First-principles data

Crystal; Space group; System; Theory; Remark; Result
orthorhombic KYHgSe3; Cmcm, no. 63; -; r2SCAN+rVV10; -; magnetic moment per atom 0.00 μB per atom
monoclinic Ba2ZnO3; C2/c, no. 15; -; r2SCAN; -; "energy separation to the next conduction band at the CBM 0.61 eV; minimum splitting between the top two valence bands near the VBM 0.00 eV; smallest principal effective mass of holes 1.21 m_0; hole effective mass in the heaviest direction 36.07 m_0; absolute VBM offset between spin channels 0.00 eV; vertical energy spacing from the valence band edge to the next band below 0.07 eV"
orthorhombic Ti2Ta3B6; Amm2, no. 38; -; r2SCAN; -; cell volume per atom 10.4 Å^3/atom
alpha-lanthanum metaborate; -; -; HSE06; without LO-TO splitting; top zone-centre optical mode 1433 1/cm
monoclinic Mg8Hg8Cd16TeSe31; Cm, no. 8; -; HSEsol; -; magnetic moment per atom 0.00 μB per atom
perovskite zinc metagermanate; Pnma, no. 62; -; HSE06; -; magnetic moment per atom 0.00 μB per atom
tetragonal CuHg2GaSe4; I-42m, no. 121; (101) face; r2SCAN; -; surface formation energy 0.27 J m-2
orthorhombic Sb2SiO5; Cmc21, no. 36; -; HSE06; -; "calculated minimum direct band gap 4.43 eV; calculated band gap with SOC 4.34 eV; theoretical density 5.25 g/cc; E_compound − E_competing phases 79 meV/atom"